Calculated properties

| Crystal | Space group | System | Method | Remark | Result |
|---|---|---|---|---|---|
| NaLiZnO₂ | No. 156 | uniaxial strain ε = -3.6% along [0001] | TASK | - | average electron effective mass 0.38 m_e |
| HfTiGe | P4/nmm | - | r²SCAN | - | volume per atom 17.6 Å³/atom |
| C8H10 | Pbca | -3% biaxial strain in the (100) plane | HSE06+D3 | - | calculated bandgap energy 7.00 eV |
| C10H18Br2N4O2Sn | P-1 | - | r²SCAN+D3(BJ) | - | volumetric mass density 2.075 g/cm^3; average distance from each atom to its closest neighbor 1.188 angstrom; lattice constant a 6.966 angstrom; b 7.423 angstrom; lattice parameter c 8.319 angstrom; mean distance between the O site and its first-shell neighbors 1.273 angstrom |
| Ta₈Co₃NiAl₁₂ | No. 166 | under 7.5 GPa | r²SCAN | - | lattice constant a 10.00 angstrom; lattice parameter c 11.65 angstrom; volumetric mass density 9.906 g/cm^3; average distance from each atom to its closest neighbor 2.557 angstrom; shortest bond length from Al to its first coordination sphere 2.411 angstrom; maximum first-shell bond length around aluminum 2.889 angstrom |
| BaSrZrTiO₆ | No. 216 | uniaxial strain ε = +3% along [001] | PET-OMAD-S (machine-learned potential) | - | energy relative to the unstrained structure 9.023 meV/atom; uniaxial tensile stress (negative in compression) 7.024 GPa |
| C₄H₆I₂N₂Zn | No. 63 | - | DD-PBE0+SOC | - | calculated bandgap energy 6.48 eV |
| HfPdNiGa | No. 216 | in the TiPdNiGa lattice | WC | - | density of states N(E) averaged over approximately EF ± 0.2 eV 0.610 states/eV per atom; average Fermi velocity 3.951 10⁵ m/s; highest spin moment of any atom 0.000 μB |
| RbScS2 | P63/mmc | - | SevenNet-l3i5 (machine-learned potential) | - | enthalpy of formation -1.73 eV/atom |
| HfFeSi | P4/nmm | - | MACE-MPA-0 (machine-learned potential) | - | volume per atom 15.0 Å³/atom |
| Ti6RhCu | I4/mmm | - | r²SCAN | - | lattice constant a 4.286 angstrom; lattice parameter c 13.72 angstrom; volumetric mass density 5.976 g/cm^3; average distance from each atom to its closest neighbor 2.708 angstrom |
| Li₂Ta₂SeO₃ | No. 156 | - | RPA@r²SCAN | doubtful: it includes the strain energy of another functional's geometry | enthalpy of formation -1.98 eV/atom |